Computed values

HSE06 run on Si vacancy close to the SiO2/4H-SiC interface, SiO2 covering both polar faces of the 4H-SiC, 0.7 Å into the 4H-SiC from interface 1, the Si face, (0001), of 4H-SiC against SiO2, at a site bonded to 3 C + 1 O (remark: one site in one model) finished: total spin magnetization in charge state -3 = 1 Bohr magnetons, smallest C-C interatomic distance across the vacant site (charge state -3) = 3.28 Å, highest Hirshfeld atomic spin density, on C, q = -3 = 0.55 Bohr magnetons
HSE06 run on substitutional Zn on the B site next to V_N in suspended monolayer h-BN (remark: such sites, shapes and spins missed their lab check) finished: μ_spin, net, at charge -1 = 1 Bohr magnetons, d_min(Zn–N) in charge state -1 = 1.88 Å, Bader net charge on zinc in charge state -1 = 0.72 e